{"compound": "CrZrNbO6", "space_group": "P42nm", "method": "HSE06 hybrid DFT", "sizes of the largest moments within atomic spheres (Cr) [μB]": 2.47}
{"compound": "Na3LiTcO5", "space_group": "P-1", "method": "HSE06 hybrid DFT", "sizes of the largest moments within atomic spheres (Tc) [μB]": 0.50, "sizes of the largest moments within atomic spheres (O) [μB]": 0.11}
{"compound": "Li2V(CO3)2", "space_group": "P21/c, #14", "method": "HSE06 hybrid DFT", "sizes of the largest moments within atomic spheres (V) [μB]": 2.27}
{"compound": "RbMg4Mn6O15", "space_group": "Im-3m", "method": "HSE06 hybrid DFT", "sizes of the largest moments within atomic spheres (Mn) [μB]": 3.09}
{"compound": "Ba3TiTa2O9", "space_group": "P-1, #2", "method": "HSE06 hybrid DFT", "sizes of the largest moments within atomic spheres (Ti) [μB]": 1.08}
{"compound": "CsScInCl6", "space_group": "P312, #149", "method": "HSE06 hybrid DFT", "sizes of the largest moments within atomic spheres (In) [μB]": 0.32}
{"compound": "Cu6GaO8", "space_group": "Fm-3m", "method": "HSE06 hybrid DFT", "sizes of the largest moments within atomic spheres (Cu) [μB]": 0.69, "sizes of the largest moments within atomic spheres (O) [μB]": 0.20}
{"compound": "TlBiNiCl6", "space_group": "P312, #149", "method": "HSE06 hybrid DFT", "sizes of the largest moments within atomic spheres (Ni) [μB]": 1.70}